{"formula": "amorphous oxide of In and Zn in the atomic ratio 1:5", "case": "O atom (bonded to 4 Zn; 3.84 Å from the defect) at interstitial H (charge -1; as a hydroxyl; nearest metals Zn at 2.5 Å, Zn at 2.5 Å, Zn at 2.6 Å, Zn at 2.7 Å and In at 2.9 Å)", "xc": "r2SCAN meta-GGA", "remark": "such values missed their lab check; a learned potential made the glass; it may ionize in a larger cell; metals trap two of the electrons, and in HSE06 such forms are almost never as stable as charge +1; includes a lasting rearrangement of the glass", "¹⁷O NMR quadrupolar coupling parameter C_Q [MHz]": 2.98, "asymmetry parameter of the nuclear quadrupole interaction": 0.52}
{"formula": "amorphous Ga-Zn oxide (Ga:Zn = 2:1)", "case": "O atom (bonded to 1 Ga and 2 Zn; 3.81 Å from the defect) at interstitial H (charge -1; as a hydroxyl; nearest metals Ga at 2.4 Å, Zn at 2.5 Å, Zn at 2.6 Å, Zn at 2.6 Å and Ga at 2.7 Å)", "xc": "r2SCAN meta-GGA", "remark": "such values missed their lab check; a learned potential made the glass; metals trap two of the electrons; includes a lasting rearrangement of the glass", "¹⁷O NMR quadrupolar coupling parameter C_Q [MHz]": 5.04, "asymmetry parameter of the nuclear quadrupole interaction": 0.82}